DFT results

| Formula | System | Theory | Remark | Infrared band strength per cell for out-of-plane polarisation [km/mol] |
|---|---|---|---|---|
| Q³ α-cristobalite SiO₂(101) surface (4.9 SiOH nm⁻²) | band of the bend of OH bonded to Si (mixed with the Si-O stretch of OH bonded to Si; motion of the slab's own bonds; 2 modes per cell) at the reacting site before the step O-H* + Mo(NtBu)2(NMe2)2 → O-Mo(NtBu)2(NMe2)* + HNMe2, A_cell = 1.6 nm² | rev-vdW-DF2 | not checked against measurements | 15 |